Simulation summary

r2SCAN+rVV10 gives a single Ir adatom on monolayer WS2 a nearest-neighbor S distance at the saddle point of the minimum-barrier hop of 2.09 Å, an adatom height at the transition state of the easiest hop, relative to the clean surface's outermost atom of 1.77 Å, a q_Bader at the saddle point of the easiest hop of 0.03 e and an unsigned Hirshfeld spin moment of the adatom in the transition state for the easiest hop of 0.91 μB.
r2SCAN+rVV10 gives a single Mo adatom on monolayer 1T-ZrS2 an adatom–S bond length (shortest) at the most stable site of 2.32 Å, a vertical distance above the outermost atom of the clean surface, at the minimum-energy site of 0.73 Å, a Bader charge q in the most favorable site of 0.73 e and a magnitude of the adatom's Hirshfeld magnetic moment (spin only) at the lowest-energy site of 0.00 μB.